First-principles data

| compound | symmetry | system | method | result |
|---|---|---|---|---|
| ordered Mg0.5Zn0.5Se | P3m1 | -0.5% (0001) biaxial strain | LDA | electron effective mass 0.13 m_e |
| AuPdSbSn | P3m1 | - | PBEsol | lowest optical phonon at the zone centre (negative if imaginary) 66.23 cm⁻¹; resistivity from phonons at 300 K (in the basal plane) 12.82 μΩ cm; resistivity from phonons at 300 K (along c) 20.52 μΩ cm; electron-phonon coupling constant λ 0.502; electrons' mean free path at 300 K 8.375 nm |